Calculated properties

formula & space group & case & theory & result \\
\hline
Al$_{2}$InScN$_{4}$ & #12 & - & evGW@r2SCAN & calculated smallest direct gap 3.896 eV \\
LiRbSO$_{4}$ & #216 & - & SCAN0 & calculated smallest direct gap 7.781 eV \\
Zn$_{4}$MgS$_{3}$Se$_{2}$ & #160 & +2.4% uniaxial strain along [1-100] & PBEsol+D3(BJ) & energy relative to the unstrained cell 3.222 meV/atom; uniaxial stress, positive in tension 1.788 GPa \\
RuPbTeO$_{6}$ & #149 & -1% biaxial strain in the (0001) plane & DFT-HSE06 & largest spin moment on one atom 1.308 μB; energy relative to the unstrained cell 2.646 meV/atom; mean in-plane stress, positive in tension -2.992 GPa \\